Computed values

## (1 1 2) Ni4Pt7 surface (P-1)
r²SCAN results
E_vac − EF: 5.29 eV

## (3 3 1) LiMnPd2 surface (Fm-3m)
r²SCAN results
E_vac − EF: 3.84 eV

## ThMn2Pt3Sb3 (Imm2), (010) surface
r²SCAN results
E_vac − EF: 4.88 eV

## (11-20) YHfRe4 surface (P6_3mc)
r²SCAN results
E_vac − EF: 4.06 eV

## (0 0 1) Ta6NbPdS surface (P4/nmm)
rev-vdW-DF2 results
E_vac − EF: 4.20 eV

## (11-20) Co7Ge2 surface (P-3m1)
r²SCAN results
E_vac − EF: 4.79 eV

## (10-13) GeSiTe3 surface (P-31m)
r2SCAN+rVV10 results
E_vac − EF: 4.92 eV

## (3-2-12) Zr3WOs3 surface (R-3)
r²SCAN results
E_vac − EF: 4.37 eV

## (0 1 2) MgMnO4 surface (P-1)
r²SCAN results
E_vac − EF: 6.66 eV

## (30-31) YNi2Zn3 surface (P6/mmm), without spin polarization
GGA-PBEsol results
E_vac − EF: 3.90 eV

## TaSiAs (Pnma), (011) surface
r²SCAN results
E_vac − EF: 4.82 eV

## (2 1 0) Co2SiP surface (P2_1/c), without spin polarization
r²SCAN results
E_vac − EF: 4.96 eV

## CsC4 (R-3m), (0001) surface
r2SCAN+rVV10 results
E_vac − EF: 2.36 eV

## BiSe2 (bismuth diselenide) (P-3m1), (01-11)-oriented surface
r2SCAN+rVV10 results
E_vac − EF: 5.01 eV

## (1 1 3) AcNi2As2 surface (Pnma), without spin polarization
r²SCAN results
E_vac − EF: 3.66 eV

## (0 1 0) HfZrIr2 surface (Cmcm)
r²SCAN results
E_vac − EF: 3.88 eV

## BaAlC (R-3m), (01-15) surface
r2SCAN+rVV10 results
E_vac − EF: 2.58 eV

## (0 1 0) Zr2Ni3Si5 surface (Ibam), without spin polarization
r²SCAN results
E_vac − EF: 4.51 eV

## (1 1 0) Zr3Pt4As4 surface (P-43m)
r²SCAN results
E_vac − EF: 4.19 eV

## Zr3RuOs2B3 (Pmma), (201) surface
r²SCAN results
E_vac − EF: 4.22 eV

## (2 1 1) LaMg2Zn4 surface (I4/mmm)
r²SCAN results
E_vac − EF: 3.66 eV

## MnSi2 (manganese disilicide) (Fddd), (0 0 1)-oriented surface
r²SCAN results
E_vac − EF: 4.05 eV

## (1 0 1) Mg2VB5 surface (Cmcm)
r²SCAN results
E_vac − EF: 4.13 eV

## HfNi (Pnma), (001) surface, no spin
r²SCAN results
E_vac − EF: 3.99 eV